MgAl2S4 (R-3m) | r2SCAN+rVV10 | heat of formation -1.38 eV per atom